According to r²SCAN, the neutral Cu self-interstitial in La2AuCu2 in P4/mbm (30-atom simulation cell, with respect to the elemental phases) has a formation energy of 0.62 eV.
At the WC level, neutral Au on the Fe site in Sc2FeAu in P4/mmm (32-atom simulation cell, with respect to the elemental phases) (remark: doubtful: it includes the strain energy of another functional's geometry) shows a formation energy of -1.18 eV.